RPBE//r²SCAN+rVV10 run on β-PbF2(111), reaction Pb* + F* + Hhfac(g) → Pb(hfac)* + HF(g) at a top Pb atom (originally bonded to 7 F), 1.35 nm² cell (remark: not checked against measurements) finished: reaction energy of the ligand's uptake = 1.38 eV
r²SCAN+rVV10//rev-vdW-DF2 run on CH3OH* → CH3O* + H* on the Al-terminated θ-CuAl2(001) surface (remark: not checked against measurements) finished: reaction energy (each species adsorbed separately) = -1.02 eV
r²SCAN + a Boltzmann size-effect model run on B3Nb2 (Cmcm), (100) top surface, current in that plane and perpendicular to [001], single crystal with fully diffuse surfaces (remark: not checked against measurements; its bulk resistivity comes from a calculation that missed its lab check) finished: square-wire resistivity at 295 K (5 nm wide) = 46.7 μΩ cm, square-wire resistivity at 295 K (10 nm wide) = 31.4 μΩ cm, square-wire resistivity at 295 K (20 nm wide) = 23.7 μΩ cm
DD-RSH-CAM run on B-Ta2O5 (C2/c), Sb on Ta's site (remark: the carriers may be the host's own; a charge may not be stable) finished: transition level above valence band (+2/+1) = 0.75 eV, transition level below conduction band (+2/+1) = 4.90 eV